DFT results

rev-vdW-DF2//r2SCAN+rVV10 predicts that the reaction [C2H6N]* + WF6 → F* + [C2H6N]WF5 at a full inhibitor layer of bis(dimethylamino)dimethylsilane (bound by SiMe2(NMe2)2 → SiC4H12N* + C2H6N*; 1.3 per nm²) on clean W(110) (1.48 nm² cell) (remark: not checked against measurements; other bonds change too) has a reaction energy (from the separated reactants to the adsorbed products) of -0.57 eV and a reaction energy (from the separated reactants to the separated products) of 0.39 eV.